{"formula": "the aqueous equilibrium [TaO(OH)4(H2O)]⁻ + C6H6O3 ⇌ [TaO(C6H5O3)(OH)3]⁻ + 2 H2O", "case": "ligand, in any protonation state: maltolate", "xc": "LC-ωPBE-D3(BJ)/SMD//B3LYP-D4 with no outer waters", "remark": "not checked against measurements, and ωB97M-V/SMD's mean absolute error on binding constants is 9.3 log units", "log10 of the equilibrium constant at 25 °C": 8.3}
{"formula": "amorphous InZnO_x (In/Zn = 5/1)", "case": "In atom (bonded to 5 O; to 6 O without the defect; 2.27 Å from the defect) at an O vacancy (charge +2; the missing O was bonded to 3 In; nearest metals In at 2.3 Å, In at 2.5 Å, In at 3.0 Å, In at 3.6 Å and In at 3.7 Å)", "xc": "r2SCAN", "remark": "not checked against measurements; a learned potential made the glass; includes a lasting rearrangement of the glass; without the cell's charged background, about 0.2 eV higher per unit of positive charge; with the core hole its sign may differ", "initial-state In 1s binding-energy shift (relative to its element's mean in the defect-free film) [eV]": 0.02, "initial-state In 1s binding-energy shift (relative to the same atom without the defect) [eV]": 0.40}
{"formula": "adsorbate-free AlAs(001)-c(4×4)β", "case": "reaction AsH3(g) → AsH2* + H* (dissociative adsorption) at the two atoms of one dimer (bare As and bare As), the dimer is the middle one of its block, 1.28 nm² cell", "xc": "HSE06-D3(BJ)//r2SCAN+rVV10", "remark": "its k-points omit Γ, so the gap may be too wide", "theoretical gap of the thin slab with its surface states (before the step) [eV]": 1.63, "highest occupied level of the slab (before the step, relative to vacuum) [eV]": -5.55, "lowest unoccupied level of the slab (before the step, relative to vacuum) [eV]": -3.92, "theoretical gap of the thin slab with its surface states (at the transition state) [eV]": 1.30}
{"formula": "alpha-Al2O3", "sg": "R-3c", "case": "Ge on Al's site next to interstitial O, charge 0, spin 1/2, about C1 symmetry, nucleus: O with 1 Ge at 1.84 Å, 1 O at 1.85 Å and 2 Al at 1.90 to 2.02 Å, part of the defect, 1.85 Å from the atom with the most spin", "xc": "HSE06", "remark": "this charge is never the stable one", "principal ¹⁷O hyperfine value (smallest in size) [MHz]": 7.95, "principal ¹⁷O hyperfine value (middle in size) [MHz]": 9.64, "principal ¹⁷O hyperfine value (largest in size) [MHz]": -223, "core-polarization part of the isotropic ¹⁷O hyperfine coupling [MHz]": 66.1}
{"formula": "amorphous Ga-Zn oxide (Ga:Zn = 1:5)", "case": "Zn atom (neighbours O at 1.86, 2.07 and 2.14 Å; H at 1.61 Å; nearest metal Ga at 2.77 Å; 1.61 Å from the defect) at interstitial H (charge -1; as H on metal; nearest metals Zn at 1.6 Å, Zn at 1.8 Å, Zn at 3.1 Å, Zn at 3.2 Å and Ga at 3.3 Å)", "xc": "r2SCAN", "remark": "such values missed their lab check; a learned potential made the glass; usually not the lowest form at this charge; the sign means little, as η is near 1", "quadrupole coupling C_Q of ⁶⁷Zn [MHz]": -28.3, "field-gradient asymmetry η": 0.92}
{"formula": "reaction SiHCl3* → SiHCl2* + Cl* on Si-terminated NiSi2(111) precovered with 5.2 CH2CHCH2 per nm²", "case": "1.15 nm² cell", "xc": "optB88-vdW//rev-vdW-DF2", "remark": "the same calculation in rev-vdW-DF2 missed its lab check on clean surfaces' barriers; the surface itself rearranges; the layer has a lower arrangement that the search missed; the search may have missed a lower arrangement of the layer; the barrier may be too low, as DFT didn't follow the whole path", "activation barrier from the adsorbed reactant [eV]": 2.04, "reverse activation barrier from the separately adsorbed products [eV]": 1.89}
{"formula": "(100) surface of HfF4", "case": "ligand transfer F* + AlCl(CH3)2 → CH3* + AlFCl(CH3), which hands CH3 to a top Hf atom (originally bonded to 6 F; already with 2 CH3 in place of as many F), 1.52 nm² cell", "xc": "HSE06-D3(BJ)//r2SCAN+rVV10", "remark": "r2SCAN+rVV10 missed its lab check on barriers; a lower path may exist; other bonds change too; the barrier may be largely the molecule's release from another site; the product has a lower form", "overall barrier (largest rise from any state to a later one, desorption included) [eV]": 3.19}
{"formula": "hexagonal lanthanum sesquioxide", "case": "Bi_La center, charge +1, spin 1/2, about C3v symmetry, nucleus: La with 7 O at 2.35 to 2.71 Å, 2.48 Å from the atom with the most spin, mean of 6 alike", "xc": "DD-PBE0 on HSE06 geometries", "remark": "this charge is never the stable one; the isotropic part lacks core polarization", "isotropic ¹³⁹La hyperfine coupling a [MHz]": -0.34, "axial ¹³⁹La hyperfine coupling b (A∥ = a + 2b) [MHz]": 1.35}
{"formula": "amorphous InGaZnO4 with 6.9 OH per nm²", "case": "band of the symmetric C-H stretch of CH3 bonded to C (3 modes per cell) at the reacting site after the step O-H* + Si(OEt)4 → O-Si(OEt)3* + EtOH, 1.2 nm² cell", "xc": "PBEsol", "remark": "such values missed their lab check in r2SCAN+rVV10; one small patch, and a learned potential made the glass; the product may have lower forms", "harmonic wavenumber (intensity-weighted mean) [cm-1]": 2939}
{"formula": "amorphous In-Ga-Zn-O (In:Ga:Zn = 5:1:6)", "case": "Zn atom (bonded to 4 O at 1.90 to 2.07 Å) (the higher in coupling of 2 such), defect-free, quenched sample 5", "xc": "r2SCAN", "remark": "such values missed their lab check; a learned potential made the glass; the sign means little, as η is near 1", "quadrupole coupling C_Q of ⁶⁷Zn [MHz]": 21.5, "field-gradient asymmetry η": 0.93}
{"formula": "arsenic vacancy with 2 added hydrogen atoms near the interface of Al2O3 on Ga-terminated GaAs(001)", "case": "1.7 Å into the GaAs from interface 1, the upper cation-terminated (001) face of GaAs against Al2O3", "xc": "HSE06", "remark": "one site in one model; includes a wider rearrangement of the stack; not checked against measurements", "binding energy (positive if bound) relative to 2 free H atoms (charge -1 before and after) [eV]": 6.20}
{"formula": "diamond cubic elemental silicon", "case": "complex of gold at a substitutional site and a vanadium interstitial defect, charge +2, spin 1, about C2v symmetry, nucleus: Si with 4 Si at 2.34 to 2.35 Å, 4.8 Å from the atom with the most spin, mean of 2 alike", "xc": "HSE06", "net spin on the atom (in its Voronoi cell) [electrons]": 0.018, "net s spin on the atom (in its PAW sphere) [electrons]": 0.003, "net p spin on the atom (in its PAW sphere) [electrons]": 0.006, "net d spin on the atom (in its PAW sphere) [electrons]": 0.001}
{"formula": "surface step RhCl(PF3)2* + B* → Rh(PF3)2* + BCl* on an Rh(111) slab carrying 23.5 preadsorbed B atoms per nm²", "case": "1.57 nm² cell", "xc": "RPBE//rev-vdW-DF2", "remark": "the layer has a lower arrangement that the search missed; the barrier may be far too high, as the path may not begin at the reactant's lowest pose; the surface itself rearranges; the layer rearranges into a higher form than its reference, and a lower one may exist; the search may have missed a lower arrangement of the layer; the clean surface's value is doubtful; the clean surface's cell may differ in width", "energy of the transition state less that on the clean surface, both relative to the gas [eV]": -0.03}
{"formula": "a rearranged form of amorphous Si3N4 with NH2 and NH, after adsorbing 6.9 HF per nm²", "case": "1.16 nm² cell", "xc": "r2SCAN+rVV10", "remark": "a rebuilt layer, which a real surface needn't reach; one patch of a glass that a learned potential made; the starting surface has a lower form", "mean Bader charge before the modification (lifted surface N bonded to 2 H of the added atoms) [e]": -2.19, "mean Bader charge after the modification (lifted surface N bonded to 2 H of the added atoms) [e]": -1.36, "mean length of the intact back bonds to Si before the modification (lifted surface N bonded to 2 H of the added atoms) [Å]": 1.728, "mean length of the intact back bonds to Si after the modification (lifted surface N bonded to 2 H of the added atoms) [Å]": 1.695}
{"formula": "c-boron monophosphide", "case": "Co_i center, charge +1, 2 unpaired electrons, no free-carrier scattering", "xc": "HSE06 (partly with r2SCAN force constants) + T-matrix and Boltzmann transport", "remark": "the same calculation in r2SCAN missed its lab check on dopants that give free carriers; leaves out scattering by the defect's spin or reorientation; from a small supercell, whose images affect the defect strongly", "lattice thermal conductivity at 300 K (1e17 defects/cm³) [W/(m K)]": 532, "lattice thermal conductivity at 300 K (1e18 defects/cm³) [W/(m K)]": 504, "lattice thermal conductivity at 300 K (1e19 defects/cm³) [W/(m K)]": 382, "lattice thermal conductivity at 300 K (1e20 defects/cm³) [W/(m K)]": 190, "lattice thermal conductivity at 300 K (1e21 defects/cm³) [W/(m K)]": 65.5}
{"formula": "wurtzite-type AlN with yttrium substituted on 8.33% of the cation sites", "case": "(0001) film at +2% biaxial strain, one quasi-random Al44Y4N48 cell, lowest unconstrained path found for polarization reversal in 48 formula units", "xc": "r2SCAN", "remark": "not checked against measurements", "switching barrier [meV per formula unit]": 62.2}
{"formula": "amorphous MoN with one added Li atom", "case": "relaxed from the largest voids, mean over sites", "xc": "PBEsol on r2SCAN geometries", "remark": "not checked against measurements; a learned potential made the glass; the glass settled further at some sites", "solution energy (against bulk Li) [eV]": -1.01}
{"formula": "Si–N bond-breaking reaction between H3PO4 and Si(OH)3-NHSiH3 (silicon nitride in the cluster approximation) under aqueous conditions", "case": "no further explicit waters, etchant at 1 mol/L, associative path", "xc": "ωB97M-V/C-PCM//B3LYP-D4", "remark": "this method missed its lab check; ωB97M-V's Si-N barriers are far below those from measured etch rates", "Gibbs energy barrier at 25 °C (largest rise from the reactants or any minimum reached first) [kJ/mol]": 34.6, "log10 of the Eyring rate per bond in s⁻¹ (25 °C, 1 mol/L of etchant)": 6.7}
{"formula": "gaseous PI2", "case": "name: phosphorus diiodide", "xc": "binary-encounter-Bethe (BEB) theory on G0W0 levels//ωB97X-D3(BJ)", "remark": "not checked against measurements", "electron energy at the peak of the ionization cross section [eV]": 52}
{"formula": "supported Mn_4 cluster on bare β-phase Mo2N(001)", "case": "lowest heaped or upright form", "xc": "PBEsol", "remark": "its magnetic state differs between methods", "shortest Mn-Mn distance within the cluster [Å]": 2.21, "shortest distance to a surface N atom [Å]": 1.90, "net Bader charge on the cluster [e]": 0.53, "net Hirshfeld spin moment on the cluster [μB]": 4.6, "adhesion energy against the free cluster frozen in this shape (positive if bound) [eV]": 8.50}
{"formula": "bare (110) surface of rutile SnO2", "case": "C atom (in C5H7O2; bonded to H and 2 C) of reacted acetylacetone (enol) (split into C5H7O2 (on Sn) and H (on O)), coverage 0.78 per nm²", "xc": "r2SCAN on r2SCAN+rVV10 geometries", "remark": "other products may be lower", "Bader charge of C (ground state) [e]": 0.17, "Bader charge of C (with the core hole, counting its charge) [e]": -1.24, "adsorbate's gain of Bader electrons with the core hole (which overstates the charge transfer)": 0.20}
{"formula": "gas-phase abstraction from ReCl5 by CH3 to form ReCl4 and CH3Cl", "xc": "ωB97M-V//ωB97X-D3(BJ)", "Eckart tunneling factor at the highest transition state (100 °C)": 1.1, "Eckart tunneling factor at the highest transition state (200 °C)": 1, "Eckart tunneling factor at the highest transition state (300 °C)": 1, "Eckart tunneling factor at the highest transition state (400 °C)": 1}
{"formula": "Si–N bond cleavage in the silicon nitride cluster model Si(NHSiH3)(NH2)2-NHSiH3 by F⁻ with NH4⁺ in aqueous solution", "case": "3 further explicit waters, etchant at 1 mol/L, its parts already together, associative path", "xc": "PBE0-D3(BJ)/SMD//B3LYP-D4", "remark": "this method missed its lab check", "Gibbs energy of the product complex relative to the separated reactants (25 °C) [kJ/mol]": -37.0}
{"formula": "gas-phase addition of SiH2Cl2 to VOCl3 to form V(SiH2ClO)Cl4", "xc": "ωB97M-V//ωB97X-D3(BJ)", "remark": "not checked against measurements", "activation enthalpy at 298 K (from separated reactants, singlet path) [kJ/mol]": 123.7}
{"formula": "clean (111) surface of copper", "case": "Cl atom (bonded to 3 Cu of the surface) of the adsorbed product of the step TaCl5 → TaCl4* + Cl*, coverage 1.14 per nm²", "xc": "RPBE ΔSCF on r2SCAN+rVV10 geometries", "remark": "not checked against measurements; the product may have lower forms", "core-level Cl 2p3/2 binding-energy shift (relative to Cl bonded to Ta in gaseous TaCl5, a mean over 5 such atoms, after adding the adsorbate-free surface's work function) [eV]": -2.90}
{"formula": "the reaction Co(CO)3(NO)* → Co(CO)2(NO)* + CO* on Si-terminated CoSi2(111) precovered with 2.7 N(CH3)2 per nm²", "case": "1.12 nm² cell", "xc": "harmonic transition-state theory on optB88-vdW//rev-vdW-DF2", "remark": "the same calculation in rev-vdW-DF2 missed its lab check on clean surfaces' barriers; any barrier to entering the layer is left out; DFT didn't follow the whole path; may be too fast, as any rise to the separated fragments isn't counted", "log10 of the reaction probability per collision from the gas (300 °C, if the layer doesn't block it)": -4.5}
{"formula": "monoclinic hafnium(IV) oxide", "sg": "P21/c", "case": "Rh_i center, charge 0, spin 1/2, about C1 symmetry, nucleus: O with 3 Hf at 2.07 to 2.15 Å and 1 Rh at 2.30 Å, 2.3 Å from the atom with the most spin", "xc": "r2SCAN on HSE06 geometries", "remark": "this charge is never the stable one; in a test radical the isotropic part was over 25% off the all-electron value", "isotropic ¹⁷O hyperfine coupling a [MHz]": -46.7, "axial ¹⁷O hyperfine coupling b (A∥ = a + 2b) [MHz]": -11.8}
{"formula": "C2H2 on Al-terminated theta-phase CuAl2(001) with a preadsorbed nitrogen density of 5.5 × 10¹⁴ atoms/cm²", "case": "1.46 nm² cell", "xc": "rev-vdW-DF2", "remark": "this method missed its lab check on clean surfaces; the surface itself rearranges; the layer rearranges into a higher form than its reference, and a lower one may exist; an adsorbed state may be short-lived", "adsorption energy (negative if bound) [eV]": -2.20, "change in adsorption energy from the clean surface (positive if weaker) [eV]": 0.03}
{"formula": "wurtzite AlN with 12.5% Sr and 12.5% Zr on the cation sublattice", "case": "stress-free, one quasi-random Al36Sr6Zr6N48 cell, lowest unconstrained path found for polarization reversal in 48 formula units", "xc": "PBEsol", "remark": "not checked against measurements", "switching barrier [meV per formula unit]": 45.3}
{"formula": "Ir substituting for one Si atom at a depth of 2.5 Å in Si-terminated tetragonal WSi2(112)", "xc": "BEEF-vdW on rescaled rev-vdW-DF2 geometries", "remark": "the same calculation in rev-vdW-DF2 missed its lab check on pure metals", "substitution energy (Ir taken from solid Ir, Si returned to solid Si) [eV]": 1.57, "segregation energy (from the like site 4.4 Å deep, negative if this site is favored) [eV]": -0.73}
{"formula": "SiO2(101)-supported In_3 (α-cristobalite phase, 2.4 –OSiMe3 and 2.4 –OH per nm² of surface)", "case": "lowest form found, unreacted with the surface", "xc": "r2SCAN+rVV10", "remark": "this method missed its lab check; may include a change of the surface itself; an atom lies within the surface", "binding energy per atom against free atoms (positive if bound) [eV]": 1.26}
{"formula": "N2 adsorbed on the Si-terminated NbSi2(10-12) surface pre-covered by 5.9 N nm⁻²", "case": "1.53 nm² cell", "xc": "rev-vdW-DF2", "remark": "the surface itself rearranges; the layer rearranges into a lower form than its reference", "net Bader charge on the adsorbate [e]": -2.29, "work function change on adsorption [eV]": 0.07, "highest harmonic wavenumber of the adsorbate [cm-1]": 946}